Computed values

Compound & Symmetry & System & Method & Remark & Substitutional energy [eV] \\
\hline
HfNbCN & P3m1 & oxygen dopant on a nitrogen site, 1 in every 9 substituted & SevenNet-l3i5 (machine-learned potential) & - & -1.3 \\
Ti$_{3}$VAl$_{2}$C$_{2}$ & P3m1 & hafnium dopant on a titanium site (site 3 of 3), 1 in every 12 substituted & PET-OMat-S (machine-learned potential) & - & 0.3 \\
Ge$_{2}$BiSb$_{3}$Te$_{8}$ & P1 & gallium dopant on a germanium site (site 2 of 2), 1 in every 4 substituted & PET-OMAD-S (machine-learned potential) & doubtful & -0.3 \\
ordered AlP$_{0.5}$As$_{0.5}$ & P$\bar{4}$m2 & oxygen dopant on a phosphorus site, 1 in every 8 substituted & PBE & doubtful & -1.0 \\
CdSnP2 & R3m & Bi substituting for Sn, 1 in 7 & PBE & - & 0.8 \\
Be$_{4}$TeO$_{7}$ & F$\bar{4}$3m & antimony dopant on a beryllium site, 1 in every 16 substituted & PBE & - & 8.2 \\
chalcopyrite AgGaS$_{2}$ & - & magnesium dopant on a silver site, 1 in every 8 substituted & MACE-MPA-0 (machine-learned potential) & - & -2.0 \\
WSSe & P$\bar{6}$m2 & bismuth dopant on a selenium site, 1 in every 8 substituted & r2SCAN+D3(BJ) & - & 2.6 \\
CaF2-type CoSi$_{2}$ & - & palladium dopant on a cobalt site, 1 in every 8 substituted & PBEsol & - & 0.7 \\
In$_{3}$GaTe$_{2}$Se$_{2}$ & P3m1 & iodine dopant on a tellurium site (next to 3 Ga), 1 in every 8 substituted & PBE+D3(BJ) & - & 0.4 \\
hexagonal NiSe & - & aluminum dopant on a nickel site, 1 in every 16 substituted & MACE-MPA-0 (machine-learned potential) & - & -0.5 \\
GaTeCl & - & tin dopant on a gallium site in a sheet, 1 in every 12 substituted & LDA & - & 1.3 \\
ZrNbC$_{2}$ & P4/mmm & lead dopant on a zirconium site, 1 in every 8 substituted & LDA & doubtful: it includes the strain energy of another functional's geometry & 8.2 \\
ordered Mo$_{0.5}$W$_{0.5}$O$_{3}$ & P4mm & vanadium dopant on a molybdenum site, 1 in every 4 substituted & PBE & - & 0.7 \\
CaMgF4 & Cmmm & Sb substituting for Mg, 1 in 4 & PBE & - & 5.8 \\
Mg$_{2}$GeSiN$_{4}$ & Pc & sulfur dopant on a nitrogen site (site 1 of 4), 1 in every 16 substituted & LDA & - & 3.4 \\
ScAlO$_{3}$ & R32 & nitrogen dopant on an oxygen site (next to 2 Al and 2 Sc), 1 in every 24 substituted & SevenNet-l3i5 (machine-learned potential) & - & 4.9 \\
CaIn$_{2}$ & P6$_{3}$/mmc & strontium dopant on a calcium site, 1 in every 12 substituted & PBE & - & 0.0 \\
Ni2B & I4/mcm & Cu substituting for Ni, 1 in 16 & PBE & - & 0.6 \\
C & Fd-3m & P substituting for C, 1 in 32 & PBEsol & - & 6.0 \\
LiGa$_{3}$ & Pm$\bar{3}$m & zirconium dopant on a lithium site, 1 in every 8 substituted & LDA & doubtful: it includes the strain energy of another functional's geometry & -1.0 \\
Be$_{2}$Si$_{2}$As$_{3}$P & Pm & antimony dopant on a silicon site (next to 2 As and 2 P), 1 in every 8 substituted & RPBE & doubtful: it includes the strain energy of another functional's geometry & 1.1 \\
In$_{2}$Al$_{3}$As$_{4}$Sb & Cm & tellurium dopant on an arsenic site (site 4 of 4), 1 in every 12 substituted & r2SCAN+rVV10 & doubtful: it includes the strain energy of another functional's geometry & 1.1 \\
NiSi$_{2}$ & Fm$\bar{3}$m & cobalt dopant on a nickel site, 1 in every 8 substituted & vdW-DF2 & doubtful: it includes the strain energy of another functional's geometry & -0.4 \\